Calculated properties

Calculations on an isolated Ni⁰–La⁰ atom pair (lowest state found, φ defined by V(r) = (Z_1Z_2e²/4πε_0r)φ(r)) with scalar-relativistic r2SCAN (remark: not checked against measurements) yield a Coulomb screening function at an internuclear distance of 0.7 Å of 0.0213, a Coulomb screening function at an internuclear distance of 0.8 Å of 0.0142 and a Coulomb screening function at an internuclear distance of 0.9 Å of 0.00932.

Calculations on an isolated V⁰–Cu⁰ atom pair (lowest state found, φ defined by V(r) = (Z_1Z_2e²/4πε_0r)φ(r)) with scalar-relativistic r2SCAN (remark: not checked against measurements) yield a Coulomb screening function at an internuclear distance of 0.5 Å of 0.0589, a Coulomb screening function at an internuclear distance of 0.6 Å of 0.0365 and a Coulomb screening function at an internuclear distance of 0.7 Å of 0.0237.

Calculations on an isolated He⁰–Pb⁰ atom pair (lowest state found, φ defined by V(r) = (Z_1Z_2e²/4πε_0r)φ(r)) with scalar-relativistic r2SCAN (remark: not checked against measurements; lacks spin-orbit coupling, which matters here) yield a Coulomb screening function at an internuclear distance of 2 Å of 0.000390, a Coulomb screening function at an internuclear distance of 2.2 Å of 0.000172, a Coulomb screening function at an internuclear distance of 2.4 Å of 6.51e-05 and a Coulomb screening function at an internuclear distance of 2.6 Å of 1.62e-05.

Calculations on an isolated Sc⁰–Te⁰ atom pair (lowest state found, φ defined by V(r) = (Z_1Z_2e²/4πε_0r)φ(r)) with scalar-relativistic r2SCAN (remark: not checked against measurements) yield a Coulomb screening function at an internuclear distance of 0.25 Å of 0.177, a Coulomb screening function at an internuclear distance of 0.3 Å of 0.138, a Coulomb screening function at an internuclear distance of 0.35 Å of 0.108, a Coulomb screening function at an internuclear distance of 0.4 Å of 0.0870, a Coulomb screening function at an internuclear distance of 0.45 Å of 0.0712 and a Coulomb screening function at an internuclear distance of 0.5 Å of 0.0591.

Calculations on an isolated He⁰–Re⁰ atom pair (lowest state found, φ defined by V(r) = (Z_1Z_2e²/4πε_0r)φ(r)) with scalar-relativistic r2SCAN (remark: not checked against measurements) yield a Coulomb screening function at an internuclear distance of 0.1 Å of 0.428, a Coulomb screening function at an internuclear distance of 0.125 Å of 0.366, a Coulomb screening function at an internuclear distance of 0.15 Å of 0.314, a Coulomb screening function at an internuclear distance of 0.2 Å of 0.232, a Coulomb screening function at an internuclear distance of 0.25 Å of 0.176 and a Coulomb screening function at an internuclear distance of 0.3 Å of 0.138.

Calculations on an isolated C⁰–Rh⁰ atom pair (lowest state found, φ defined by V(r) = (Z_1Z_2e²/4πε_0r)φ(r)) with scalar-relativistic r2SCAN (remark: not checked against measurements) yield a Coulomb screening function at an internuclear distance of 1 Å of 0.00634, a Coulomb screening function at an internuclear distance of 1.1 Å of 0.00296, a Coulomb screening function at an internuclear distance of 1.2 Å of 0.000720, a Coulomb screening function at an internuclear distance of 1.3 Å of -0.000752 and a Coulomb screening function at an internuclear distance of 1.4 Å of -0.00169.

Calculations on an isolated H⁰–Kr⁰ atom pair (lowest state found, φ defined by V(r) = (Z_1Z_2e²/4πε_0r)φ(r)) with scalar-relativistic r2SCAN (remark: not checked against measurements) yield a Coulomb screening function at an internuclear distance of 0.05 Å of 0.672, a Coulomb screening function at an internuclear distance of 0.07 Å of 0.590, a Coulomb screening function at an internuclear distance of 0.1 Å of 0.495, a Coulomb screening function at an internuclear distance of 0.125 Å of 0.432, a Coulomb screening function at an internuclear distance of 0.15 Å of 0.377 and a Coulomb screening function at an internuclear distance of 0.2 Å of 0.289.

With scalar-relativistic r2SCAN, we obtain for an isolated S⁰–In⁰ atom pair (lowest state found, φ defined by V(r) = (Z_1Z_2e²/4πε_0r)φ(r)) (remark: not checked against measurements; the basis may hold a barely bound electron too tightly) a Coulomb screening function at an internuclear distance of 0.45 Å of 0.0773.

With scalar-relativistic r2SCAN, we obtain for an isolated pair of neutral Mn and Ni atoms (lowest electronic state found, the interaction energy over the bare nuclei's repulsion) (remark: not checked against measurements) a Coulomb screening function at an internuclear distance of 1.2 Å of 0.00276, a Coulomb screening function at an internuclear distance of 1.3 Å of 0.00174, a Coulomb screening function at an internuclear distance of 1.4 Å of 0.00103, a Coulomb screening function at an internuclear distance of 1.5 Å of 0.000541, a Coulomb screening function at an internuclear distance of 1.6 Å of 0.000208 and a Coulomb screening function at an internuclear distance of 1.8 Å of -0.000164.

Calculations on an isolated O⁰–Pd⁰ atom pair (lowest state found, φ defined by V(r) = (Z_1Z_2e²/4πε_0r)φ(r)) with scalar-relativistic r2SCAN (remark: not checked against measurements) yield a Coulomb screening function at an internuclear distance of 0.5 Å of 0.0698, a Coulomb screening function at an internuclear distance of 0.6 Å of 0.0451, a Coulomb screening function at an internuclear distance of 0.7 Å of 0.0290, a Coulomb screening function at an internuclear distance of 0.8 Å of 0.0189, a Coulomb screening function at an internuclear distance of 0.9 Å of 0.0124 and a Coulomb screening function at an internuclear distance of 1 Å of 0.00803.

Calculations on an isolated C⁰–F⁰ atom pair (lowest state found, φ defined by V(r) = (Z_1Z_2e²/4πε_0r)φ(r)) with scalar-relativistic r2SCAN (remark: not checked against measurements) yield a Coulomb screening function at an internuclear distance of 0.25 Å of 0.270, a Coulomb screening function at an internuclear distance of 0.3 Å of 0.225, a Coulomb screening function at an internuclear distance of 0.35 Å of 0.189, a Coulomb screening function at an internuclear distance of 0.4 Å of 0.155, a Coulomb screening function at an internuclear distance of 0.45 Å of 0.124 and a Coulomb screening function at an internuclear distance of 0.5 Å of 0.0970.

Calculations on an isolated Mn⁰–Rb⁰ atom pair (lowest state found, φ defined by V(r) = (Z_1Z_2e²/4πε_0r)φ(r)) with scalar-relativistic r2SCAN (remark: not checked against measurements) yield a Coulomb screening function at an internuclear distance of 1.2 Å of 0.00447, a Coulomb screening function at an internuclear distance of 1.3 Å of 0.00323, a Coulomb screening function at an internuclear distance of 1.4 Å of 0.00233, a Coulomb screening function at an internuclear distance of 1.5 Å of 0.00171, a Coulomb screening function at an internuclear distance of 1.6 Å of 0.00127 and a Coulomb screening function at an internuclear distance of 1.8 Å of 0.000724.